Compound	Space group	Theory	Remark	ΔH_mix relative to KCaClBr2 (Cmcm) and NaCaClBr2 (Cmcm) [meV/atom]
ordered K0.5Na0.5CaClBr2	Amm2, #38	WC	doubtful: it includes the strain energy of another functional's geometry	2.291